DFT results

LuAgMg4S6 [#70] | DFT-HSE06 | computed E_g 3.26 eV
ZnTa2O6 (zinc tantalate) [#94] | r²SCANh | computed E_g 4.46 eV; vs experiment: ZnTa2O6 (Pbcn): band gap = 4.36 eV
SrLaNbVO6 [Pc] | r²SCAN+U | computed E_g 0.97 eV
elpasolite cesium sodium yttrium fluoride | evGW0 | computed E_g 11.94 eV